Computed values

DFT-PBEsol run on alpha-OsP4 [P21/c], neutral Li interstitial, 30-atom cell, P-rich finished: formation energy = 1.11 eV
r2SCAN+D3(BJ)-ATM run on CaYAgIn [F-43m], neutral Y(Ca), 32-atom cell, from the pure elements finished: formation energy = -0.25 eV
PET-OMat-S (machine-learned potential) run on Ni9InSn2 [P4/mmm], neutral Sn vacancy, 48-atom cell, from the pure elements finished: formation energy = 3.24 eV
DFT-PBEsol run on Zr3Ta3Al2C4 [P3m1], neutral Al(Zr) (site 3 of 3), 36-atom cell, from the pure elements finished: formation energy = 3.46 eV
DFT-r2SCAN run on Pd5Se8 [I-4m2], neutral Se vacancy (3-fold site), 26-atom cell, Pd-rich finished: formation energy = 0.37 eV
DFT-HSE06 run on RhBiS2 [R-3m], neutral S-on-Rh antisite, 28-atom cell, from the pure elements (remark: doubtful: it includes the strain energy of another functional's geometry) finished: formation energy = 4.23 eV
r2SCAN+rVV10 run on CrIn2Se4 [Imma], neutral Cr(In) (6-fold site), 28-atom cell, from the pure elements (remark: doubtful: it includes the strain energy of another functional's geometry) finished: formation energy = -0.35 eV
r2SCAN+D3(BJ)-ATM run on Mg3Sc4Hf [P4/mmm], neutral V(Sc) (next to 4 Hf, 4 Mg and 4 Sc), 32-atom cell, from the pure elements finished: formation energy = 2.31 eV
SevenNet-l3i5 (machine-learned potential) run on PtPd3Se8 [C2/m], neutral V(Pd) (site 2 of 2), 36-atom cell, from the pure elements (remark: doubtful: it includes the strain energy of another functional's geometry) finished: formation energy = 1.36 eV
DFT-HSE06 run on quadruple perovskite AgCu3V4O12, neutral Ag(V), 40-atom cell, from the pure elements (remark: doubtful: it includes the strain energy of another functional's geometry) finished: formation energy = 8.91 eV
PET-OMat-S (machine-learned potential) run on In4GaAl3N8 [Pm], neutral Ga-on-In antisite (site 4 of 4), 32-atom cell, from the pure elements finished: formation energy = -1.30 eV
DFT-PBEsol run on ordered Ga0.75Al0.25P [P3m1], neutral Ga(P) (site 3 of 8), 48-atom cell, from the pure elements finished: formation energy = 2.49 eV
DFT-HSE06 run on ordered PbS0.375Se0.125Te0.5 [R-3m], neutral V(Pb) (next to 3 S and 3 Te), 32-atom cell, from the pure elements (remark: doubtful: it includes the strain energy of another functional's geometry) finished: formation energy = 2.54 eV
SCAN+rVV10 run on NbV4In [F-43m], neutral Nb-on-In antisite, 24-atom cell, from the pure elements (remark: doubtful: it includes the strain energy of another functional's geometry) finished: formation energy = -0.32 eV
DFT-PBEsol run on ordered LaNi2In0.5Ga1.5 [P-4m2], neutral La(Ga) (4-fold site), 30-atom cell, from the pure elements finished: formation energy = 1.04 eV
DFT-r2SCAN run on MgAu6Zn5 [C2/m], neutral V(Zn) (site 1 of 3), 24-atom cell, from the pure elements finished: formation energy = 0.55 eV
DFT-r2SCAN run on MgZr3C2 [P63/mmc], neutral V(Mg), 36-atom cell, from the pure elements finished: formation energy = 1.83 eV
vdW-DF-cx run on In5GaP3As3 [Pm], neutral Ga(i), 24-atom cell, from the pure elements (remark: doubtful: it includes the strain energy of another functional's geometry) finished: formation energy = 1.99 eV
SOGGA run on MgRuCoSi [F-43m], neutral Si(Mg), 32-atom cell, from the pure elements finished: formation energy = -2.58 eV
DFT-HSE06 run on Pt3CuAl6 [P3m1], neutral B(i), 40-atom cell, from the pure elements (remark: doubtful: it includes the strain energy of another functional's geometry) finished: formation energy = 2.58 eV
DFT-HSE06 run on TiSn3S6Se2 [R-3m], neutral Li interstitial, 24-atom cell, from the pure elements (remark: doubtful: it includes the strain energy of another functional's geometry) finished: formation energy = -2.14 eV
DFT-HSE06 run on ZrAuGa2 [P4/mmm], neutral Zr-on-Au antisite, 32-atom cell, from the pure elements (remark: doubtful: it includes the strain energy of another functional's geometry) finished: formation energy = 0.42 eV
r2SCAN-L run on HfTi4C2N3 [R3m], neutral V(Hf), 40-atom cell, from the pure elements (remark: doubtful: it includes the strain energy of another functional's geometry) finished: formation energy = 4.30 eV
DFT (LDA) run on CaSn2Sb [P4/mmm], neutral Sb(Sn), 32-atom cell, from the pure elements (remark: doubtful: it includes the strain energy of another functional's geometry) finished: formation energy = -0.03 eV